elpasolite K2NaFeF6; r²SCAN+SOC; magnetic anisotropy constant -0.037 MJ/m³; magnetic anisotropy energy -0.033 meV per magnetic atom
tetragonal Sr5Mg4Al in P4/mmm; r2SCAN; nearest neighbours (Sr–Al) 3.46 Å; nearest neighbours (Sr–Mg) 3.62 Å
orthorhombic Dy5Pd2In4 in Pbam; r2SCAN; field gradient Vzz (Pd) 12.9 ×10²¹ V/m²; field gradient's asymmetry (Pd) 0.42; quadrupole coupling size (Pd) 206 MHz; highest NQR line (Pd) 59.8 MHz
La2RuIr3Si4 in P-4m2; r2SCAN; volume 17.7 Å³ per atom
Ba3SrMg8 in R3m; r2SCAN; unscreened plasma energy of free electrons 3.01 eV; least unscreened plasma energy over polarisations 2.82 eV; lowest plasmon 8.97 eV; plasmonic quality −ε1/ε2 at 633 nm 1.4; sunlight absorbed by an opaque piece 30 %; daylight through a 10 nm film 48 %
triclinic C6H8N10O10 in P-1; r²SCAN+rVV10 shifted to the HSE06 gap; refractive index at long wavelengths 1.85; electronic permittivity 3.43; refractive index at 589 nm 1.95; birefringence at long wavelengths 0.437; birefringence at 589 nm 0.531; Abbe number 11
LaNpO2I2 in P4mm; r²SCAN+rVV10; magnetic moment 0.00 μB per atom
monoclinic Sc6GeAs3P2 in C2/m; r2SCAN; field gradient Vzz (Ge) 6.17 ×10²¹ V/m²; field gradient's asymmetry (Ge) 0.41; quadrupole coupling size (Ge) 29.3 MHz; highest NQR line (Ge) 4.81 MHz; field gradient Vzz (P) 0.16 ×10²¹ V/m²; field gradient's asymmetry (P) 0.10
EuNpO4 in C2/c; r²SCAN+U; magnetic moment 1.33 μB per atom
monoclinic CuOF2 in C2/m; r²SCAN+rVV10; electron mass (along b) 2.7 m_e
NbV2Ir3 in P4/mmm; r2SCAN; mean spins with what they induce (V) 0.84 μB
Ge7Si9 in P1; r2SCAN; elastic constant (C24) 0.0 GPa; elastic constant (C25) 0.0 GPa; elastic constant (C26) 0.0 GPa; elastic constant (C34) 0.0 GPa; elastic constant (C35) 0.0 GPa; elastic constant (C36) -0.1 GPa
K3In(IO3)6 in P-1; r²SCAN shifted to the HSE06 gap; refractive index at 589 nm (at 21° from b) 1.85; refractive index at 589 nm (at 39° from a) 2.00; refractive index at 589 nm (at 9° from c) 2.02
triclinic C14H11N2O11Tb in P-1; r²SCAN+rVV10; shear modulus 14.2 GPa; Young's modulus 36.6 GPa; Poisson ratio 0.29; density 2.38 g/cm³; hydrostatic bulk modulus 23.0 GPa; universal anisotropy index 3.2
orthorhombic Mn2TeO6 in Pbcm; r²SCAN+U; electron density of states mass 1.4 m_e; effective density of conduction states at 300 K 4.1e+19 per cm³; distance to the next conduction band of its spin 0.00 eV; distance to the conduction bottom of the other spin 1.24 eV; hole mass 2.7 m_e; hole density of states mass 2.9 m_e
monoclinic Cr4Zr3NbF24 in Pm; r²SCAN+U; formation energy -3.40 eV per atom
LaTaRu in P4/nmm; r2SCAN; plasma frequency 4.41 eV; rms Fermi velocity 3.83 ×10⁵ m/s; resistivity times mean free path 10.3 ×10⁻¹⁶ Ω m²; lowest plasma frequency 4.39 eV; highest plasma frequency 4.42 eV; resistivity times mean free path along best axis 10.0 ×10⁻¹⁶ Ω m²
orthorhombic lithium manganate(V) in Pmn21; r²SCAN+U; site moments (Mn) 1.58 μB
monoclinic CrTa2O6 in C2/m; HSE06; calculated least direct gap 2.90 eV; calculated band gap with spin-orbit coupling 2.83 eV
monoclinic Y6Te3Se2S in C2/m; r²SCAN+rVV10; unscreened plasma energy of free electrons 2.61 eV; least unscreened plasma energy over polarisations 1.36 eV; lowest plasmon 16.51 eV; plasmonic quality −ε1/ε2 at 633 nm 0.38; sunlight absorbed by an opaque piece 50 %; daylight through a 10 nm film 51 %
triclinic SiSCl in P-1; r²SCAN+rVV10; energy above hull 45 meV/atom; cohesive energy 4.03 eV/atom; density 2.02 g/cm³
tetragonal La2TiPd3Sb4 in P-4m2; r2SCAN (remark: metallic, and in good metals electrons carry most of the heat); bulk over shear modulus 3.72; longitudinal sound speed 4.00 km/s; transverse sound speed 1.78 km/s; mean sound speed 2.01 km/s; Debye temperature 209 K; minimum lattice thermal conductivity 0.51 W/(m K)
Sr2PbMnO6 in P21/c; r²SCAN+U; field gradient Vzz (Mn) 0.191 ×10²¹ V/m²; field gradient's asymmetry (Mn) 0.69; quadrupole coupling size (Mn) 1.52 MHz; highest NQR line (Mn) 0.424 MHz
Cs2NaTl3I6 in C2/m; r²SCAN+rVV10; nearest neighbours (Na–I) 3.30 Å; nearest neighbours (Tl–I) 3.44 Å; nearest neighbours (Cs–I) 3.72 Å
rhombohedral HfV6Sn4 in R-3m; r2SCAN; net spin moment (with spin-orbit coupling) 0.37 μB per formula unit
monoclinic LaGaBr4 in C2/m; r²SCAN+rVV10; electrons per atom (filled shells, Br 4p) 5.3; band centre from the valence band top (filled shells, Br 4p) -2.29 eV
orthorhombic Rb4Au2BiSb in Amm2; r²SCAN+rVV10; energy above hull 0.0 meV/atom; cohesive energy 2.57 eV/atom; density 5.93 g/cm³; formation energy with spin-orbit coupling -0.514 eV/atom
Zr3RhPt2Al3 in P-62m; r2SCAN; formation energy -1.07 eV per atom
orthorhombic V3Cr3B4 in Amm2; r2SCAN; interband ε2 (0.5 eV) 71; interband ε2 (0.75 eV) 49; interband ε2 (1 eV) 40; interband ε2 (1.25 eV) 35; interband ε2 (1.5 eV) 32; interband ε2 (2 eV) 26
monoclinic In2Ga in C2/m; r2SCAN; absorption of a small sphere in water (400 to 700 nm) 4.2 μm²/μm³; absorption of a small sphere in water (700 to 1350 nm) 1.1 μm²/μm³
monoclinic Cs3LaSm2S6 in C2/m; r²SCAN+rVV10; hole mass (along b) 0.92 m_e; hole mass (along a) 0.92 m_e; hole mass (normal to the ab plane) 3.9 m_e
hexagonal Sc3NiIr2Al3 in P-62m; r2SCAN; states at the Fermi level per eV per atom of its element (Sc 3d) 0.69; states at the Fermi level per eV per atom of its element (Ni 3d) 0.36; states at the Fermi level per eV per atom of its element (Ir 5d) 0.37; states at the Fermi level per eV per atom of its element (Al 3p) 0.44